First-principles data

At the MS0 level, tetragonal Hf5Bi4 (space group #87) (-1.6% biaxial strain in the (001) plane) shows a DOS within ~0.2 eV of E_F of 1.104 states/eV per atom. At the LDA level, tetragonal PdCu2Al3 (space group #123) (+1.6% biaxial strain in the (001) plane) shows a DOS within ~0.2 eV of E_F of 0.260 states/eV per atom. According to vdW-DF-cx, monoclinic KOsOBr4 (space group #12) (-0.8% uniaxial strain along [001]) has a DOS within ~0.2 eV of E_F of 0.902 states/eV per atom. According to LDA, trigonal CaMgCd2Al2 (space group #164) has a DOS within ~0.2 eV of E_F of 0.403 states/eV per atom. At the LDA level, trigonal TaMo2S2Se4 (space group #156) shows a DOS within ~0.2 eV of E_F of 0.305 states/eV per atom. According to r²SCAN, rhombohedral Ta2In2C (space group #166) has a DOS within ~0.2 eV of E_F of 0.354 states/eV per atom. According to WC, L12 VRh3 has a DOS within ~0.2 eV of E_F of 0.602 states/eV per atom and a mean Fermi speed of 4.818 10⁵ m/s. At the r²SCAN level, NaCl-type GaTe (+1% uniaxial strain along [110], other dimensions held) shows a DOS within ~0.2 eV of E_F of 0.399 states/eV per atom, a mean Fermi speed of 11.29 10⁵ m/s, a ΔE vs. the undeformed cell of 0.560 meV per atom and a uniaxial normal stress (compression negative) of 0.780 GPa. According to r²SCAN, orthorhombic Mo3Ru3Co2 (space group #25) has a DOS within ~0.2 eV of E_F of 1.085 states/eV per atom, a spin polarisation near the Fermi level of -12.58 % and a largest local spin magnetic moment μ_spin of 1.573 μB. According to GGA-PBEsol, tetragonal Ti2Mo2Ru (space group #139) (-1.2% uniaxial strain along [100]) has a DOS within ~0.2 eV of E_F of 0.479 states/eV per atom, a ΔE vs. the undeformed cell of 2.769 meV per atom and a uniaxial normal stress (compression negative) of -4.586 GPa. According to HSE, LaZrPd2Ge2 (space group P-3m1) has a DOS within ~0.2 eV of E_F of 0.320 states/eV per atom. According to GGA-PBEsol, orthorhombic MoIr2Co (space group #63) (+0.75% biaxial strain in the (001) plane) has a DOS within ~0.2 eV of E_F of 0.875 states/eV per atom, a ΔE vs. the undeformed cell of 2.929 meV per atom and a mean in-plane normal stress in the tension-positive convention of 4.745 GPa. At the rev-vdW-DF2 level, MoOBr2 (space group C2/m) (+1.2% biaxial strain in the (100) plane) shows a DOS within ~0.2 eV of E_F of 0.417 states/eV per atom, a ΔE vs. the undeformed cell of 4.871 meV per atom and a mean in-plane normal stress in the tension-positive convention of 2.976 GPa. At the HSE12s level, tetragonal La3SnN2 (space group #139) (at 1 GPa) shows a DOS within ~0.2 eV of E_F of 0.368 states/eV per atom. At the GGA-PBEsol level, orthorhombic Cu8FeCo (space group #65) shows a DOS within ~0.2 eV of E_F of 0.501 states/eV per atom, a spin polarisation near the Fermi level of -38.13 % and a largest local spin magnetic moment μ_spin of 2.684 μB. At the r²SCAN level, WIrCoCu (space group F-43m) (at 4 GPa) shows a DOS within ~0.2 eV of E_F of 0.539 states/eV per atom, a mean Fermi speed of 3.168 10⁵ m/s, a spin polarisation near the Fermi level of 65.18 % and a largest local spin magnetic moment μ_spin of 1.375 μB. According to r²SCAN, tetragonal LiFeSe2 (space group #122) (remark: not the ground state; doubtful: it relaxed to a cell whose proportions differ from the given one's by over 8%) has a DOS within ~0.2 eV of E_F of 0.312 states/eV per atom, a spin polarisation near the Fermi level of -36.90 % and a largest local spin magnetic moment μ_spin of 3.805 μB. According to HLE17, monoclinic Ga4AlN3As2 (space group #8) (on the lattice of In4AlN3As2) (remark: doubtful: a control may not isolate what it is meant to, or may not be quite as described) has a DOS within ~0.2 eV of E_F of 0.085 states/eV per atom. According to r²SCAN, Ta3Al4 (space group I4/mmm) has a DOS within ~0.2 eV of E_F of 0.647 states/eV per atom. According to HSE, hexagonal YPtPdIn (space group #186) has a DOS within ~0.2 eV of E_F of 0.479 states/eV per atom. According to r²SCAN, tetragonal Mg2La2Sb2O (space group #139) has a DOS within ~0.2 eV of E_F of 0.548 states/eV per atom, a Hill shear modulus of 42.95 GPa, a VRH Young's modulus of 107.4 GPa, a C11 of 112.7 GPa, a C12 of 61.65 GPa and a C13 of 38.05 GPa. At the optB88-vdW level, orthorhombic IrBiTe (space group #31) shows a DOS within ~0.2 eV of E_F of 0.210 states/eV per atom. According to HSE, Sr2Mn4Si3Ge (space group Amm2) (at 8 GPa) has a DOS within ~0.2 eV of E_F of 0.399 states/eV per atom, a spin polarisation near the Fermi level of 2.73 % and a largest local spin magnetic moment μ_spin of 3.454 μB. At the r²SCAN level, tetragonal SrMnZnP (space group #129) shows a DOS within ~0.2 eV of E_F of 0.523 states/eV per atom, a spin polarisation near the Fermi level of -19.06 % and a largest local spin magnetic moment μ_spin of 1.822 μB.